Calculated properties

FePd (#70) by HSE06 (remark: doubtful: this method may have relaxed the cell to another structure than the given one) -> density of states within about 0.4 eV of the Fermi energy 0.489 states/eV per atom, spin polarisation in the vicinity of the Fermi level -54.20 %, maximum phonon frequency at Γ (simulation cell) 233.0 cm^-1
TaW₅ (#2) by PBEsol -> density of states within about 0.4 eV of the Fermi energy 0.392 states/eV per atom
Nb₂Ta (#12) by r²SCAN -> lowest ω_opt(Γ) (< 0 if imaginary) 146.1 cm^-1
La₄AlPt₃Ge₄ (#5) by PBEsol -> enthalpy of formation -0.99 eV atom⁻¹
YGe₂TaO₈ (#82) by B3LYP -> calculated band-gap energy 5.38 eV
InAlBAs₃ (#31) by B1WC -> calculated lowest direct band-gap energy E_dir 1.156 eV
Mg₂HgZn₂S₅ (#160) by r²SCAN (remark: without LO-TO splitting) -> highest-frequency Γ mode without LO–TO splitting 405 cm^-1
TiRhIr2Al8 (P4/mmm) by PET-OMat-S (machine-learned potential) -> lowest ω_opt(Γ) (< 0 if imaginary) 61.20 cm^-1
3R-NbS₂ (#160), +0.75% shear strain between [11-20] and [1-100] by r2SCAN+D3(BJ) -> density of states within about 0.2 eV of the Fermi energy 0.922 states/eV per atom, mean magnitude of the group velocity on the Fermi surface 2.190 10⁵ m/s, total energy per atom referenced to zero strain 0.204 meV atom⁻¹, shear stress 0.447 GPa
NaLiCl₂ (#38) by PET-OMat-S (machine-learned potential) -> cell volume per atom 24.4 Å³/atom
Sn₃S₅Se (#157) by HSE06+D3(BJ) -> cell volume per atom 22.3 Å³/atom
AlBNP (#156), at 15 GPa by r²SCAN -> lattice constant a 3.082 Å, lattice parameter c 5.175 Å, ρ 3.229 g/cm3, ⟨d_NN⟩ 1.735 Å, d_min(P–first shell) 1.928 Å, maximum distance from P to its first-shell neighbors 1.928 Å
KRhS₂ (#164) by PBEsol (remark: without LO-TO splitting) -> highest-frequency Γ mode without LO–TO splitting 325 cm^-1
CuPb₂As₃ (#9), -1.5% biaxial strain in the (010) plane by PBEsol -> density of states within about 0.4 eV of the Fermi energy 0.260 states/eV per atom, total energy per atom referenced to zero strain 3.535 meV atom⁻¹, mean in-plane stress (negative in compression) -1.404 GPa
PtNO₂F₆ (#65) by HISS -> largest local spin magnetic moment μ_spin 0.556 Bohr magnetons
epsilon-MoO₃, +4.5% biaxial strain in the (001) plane, other dimensions held by r2SCAN+rVV10 -> lowest ω_opt(Γ) (< 0 if imaginary) 97.86 cm^-1